Simulation summary

Q: What does DFT (LDA) give for a slab model of the (0001) surface of Mn-Co compound Mn3Co (~8 Å thick, outermost Co replaced by Ru)?
A: The DOS within ~0.2 eV of EF is 1.056 states/eV per atom.

Q: What does hybrid DFT (HSE06) give for a (10-10) film of Zr8NO2 (about 12 Å thick (on the ordered crystal's own axes), with S for the outermost O)?
A: The calculated band gap is 0.0 eV.

Task: estimate the r2SCANh result for Sb substituting for Se in HfPtS2Se2 (P-3m1) (1 in 8) (remark: doubtful: a hybrid seldom loses a moment, so this one has probably kept a false state from its start).
Answer: calculated largest Eg near the Fermi energy 0.416 eV, calculated energy of the lowest unoccupied state relative to the highest occupied state 0.000 eV, net magnetic moment of the simulation cell (spin only) 0.000 μ_B and highest spin moment of any atom 0.000 μ_B

Task: estimate the hybrid DFT (HSE06) result for the (11-20) surface of MgVN2 (R-3m) (7.2 Å film).
Answer: DOS within ~0.2 eV of EF 0.072 states/eV per atom, spin polarisation in the vicinity of the Fermi level 46.14 % and highest spin moment of any atom 1.064 μ_B

Q: What does PET-MAD-S 1.6 (machine-learned potential) give for neutral antisite tungsten on the selenium sublattice (site 2 of 4) in orthorhombic NbWMo2Se8 (niobium tungsten molybdenum selenide) (Imm2, no. 44) (24-site supercell, all Δμ = 0 relative to the elemental phases) (remark: doubtful: it includes the strain energy of another functional's geometry)?
A: The formation energy E_f is 5.0 eV.

Q: What does DFT (LDA) give for a 2D slab of orthorhombic LiSnBr3 (lithium tin bromide) (Cmc2_1, no. 36) (number of layers: 1)?
A: The electron affinity is 4.0 eV.

Q: What does DFT (r2SCAN) give for the (11-20) surface of TiNbCAs (P-6m2) (4.9 Å film)?
A: The work function is 4.2 eV.

Q: What does DFT (r2SCAN) give for the neutral cobalt vacancy in trigonal RaCo2F6 (radium cobalt fluoride) (P-31m, no. 162) (27-site supercell, all Δμ = 0 relative to the elemental phases) (remark: doubtful: it includes the strain energy of another functional's geometry)?
A: The formation energy E_f is -0.1 eV.

Task: estimate the DFT (r2SCAN) result for cadmium on the bismuth site in tetragonal Pd-Al-Bi compound Pd9Al2Bi (P4/mmm, no. 123) (1/4 substitution).
Answer: a-axis length 3.979 Å, lattice parameter c 11.64 Å and per-atom volume change ΔV/V0 -0.291 %

Task: estimate the r2SCAN-L result for monoclinic La4IrSe2S (P2/m, no. 10).
Answer: DOS within ~0.4 eV of EF 0.684 states/eV per atom

Task: estimate the DFT-PBEsol result for sodium on the rubidium site in tetragonal Cs3RbBr4 (cesium rubidium bromide) (I4/mmm, no. 139) (1/5 substitution).
Answer: substitution energy 0.8 eV

Task: estimate the hybrid DFT (HSE06) result for monoclinic Pb3Zn2S5 (lead zinc sulfide) (Cm, no. 8).
Answer: calculated largest Eg near the Fermi energy 1.587 eV and calculated energy of the lowest unoccupied state relative to the highest occupied state 1.587 eV

Task: estimate the DFT (LDA) result for a neutral B interstitial in Al5Ge (Cmmm) (36-atom cell).
Answer: DOS within ~0.4 eV of EF 0.383 states/eV per atom

Task: estimate the DFT-PBEsol result for nitrogen on the oxygen site in cubic Ba2UNiO6 (barium uranium nickel oxide) (Fm-3m, no. 225) (1/18 substitution) (remark: doubtful).
Answer: calculated largest Eg near the Fermi energy 0.207 eV

Q: What does PET-OMat-S+D3(BJ) (machine-learned potential) give for a neutral Ga vacancy (site 7 of 7) in Ga7P4As2Sb (Cm) (42-atom cell, from the pure elements)?
A: The formation energy E_f is 4.1 eV.

Task: estimate the DFT (r2SCAN) result for a slab model of the (010) surface of Ba4Ag2N (barium silver nitride) (about 12 Å thick, orientation given in the ordered crystal's axes, with strontium in place of the outermost barium).
Answer: work function 2.4 eV